First-principles data

substrate-free Hf$_{0.5}$Zr$_{0.5}$O$_2$ film with a thickness of 5 cation layers, cut parallel to the (111) plane of the polar Pca21 crystal, polar axis c, Hf and Zr in alternate planes, with 2 H2O taken up on each face per 45 Å² cell by one-shot HSE06 on r2SCAN+rVV10 orbitals and geometries (remark: not checked against measurements; sensitive to the arrangement of H) => shift in bulk-based ionization potential from the bare-slab value (averaged over both surfaces) -0.11 eV
a free-standing (001) film of 6 cation layers cut from monoclinic (P21/c) ZrO2, with 1 × (O replaced by NH) on each face per 27 Å² cell by one-shot HSE06 on r2SCAN+rVV10 orbitals and geometries (remark: not checked against measurements; sensitive to the arrangement of H) => shift in bulk-based ionization potential from the bare-slab value (averaged over both surfaces) -0.97 eV